Simulation summary

1. Bi₂YInO₆ (Pc): rSCAN (remark: doubtful: it includes the strain energy of another functional's geometry) E_mix (ref. BiInO₃ and BiYO₃, both Pna21) 5.008 meV atom⁻¹